Calculated properties

- the aqueous reaction H2O2 + Al(OH)2(SbH2)(H2O) → H2O + Al(OH)2(OSbH2)(H2O), undissociated molecules at 1 mol/L in pure water, no explicit solvent: ωB97M-V/SMD//B3LYP-D4 (remark: checked against only a few measurements) reaction free energy at 25 °C -433.0 kJ mol⁻¹, electronic energy of reaction -446.5 kJ mol⁻¹